Computed values

compound, case, method, remark, result
OH-terminated amorphous HfO₂ (6.7 OH nm⁻²), "N atom (bonded to 2 C and Al) of intact adsorbed Al(NMe2)3, surface coverage 0.84 nm⁻²", PBEsol ΔSCF on r2SCAN+rVV10 geometries, "its lab check passed, but had no case like this; one small patch, and a learned potential made the glass; at best metastable, as a reacted form is lower", "N 1s BE (vs. E_vac of the adsorbate-free surface, one-point calibration to experiment) 402.55 eV"
bare (101̄0) β-Si₃N₄, "surface N atom (bonded to 4 Si; 1.9 Å below the adsorbate-free surface's top heavy atom) beside intact adsorbed aniline, surface coverage 0.76 nm⁻²", HSE06 ΔSCF on r2SCAN+rVV10 geometries, "its lab check passed, but had no case like this; at best metastable, as a reacted form is lower; a bond of the surface opens", "N 1s BE (vs. E_vac of the adsorbate-free surface, one-point calibration to experiment) 404.30 eV; ΔE_B(N 1s) relative to the substrate line 0.71 eV"
AlN(0001) with NH₃ adsorbed on a quarter of the first-layer Al atoms and NH₂ on all the others, "surface N atom (bonded to 2 H, and to C of the adsorbate; accepting an H bond from N, donating an H bond to N; 1.8 Å above the adsorbate-free surface's top heavy atom) beside reacted CO2 (turned into CH2NO2 (with NH2 from the slab, on Al)), surface coverage 1.00 nm⁻²", r2SCAN ΔSCF on r2SCAN+rVV10 geometries, "its lab check passed, but had no case like this; the slab has an unscreened polarization field; the slab's own field lowers the top's lines by roughly 0.55 eV against the substrate's; other products may be lower", "N 1s BE (vs. E_vac of the adsorbate-free surface, one-point calibration to experiment) 403.63 eV; ΔE_B(N 1s) relative to the substrate line 2.93 eV; N 1s initial-state shift vs. the substrate line 1.61 eV"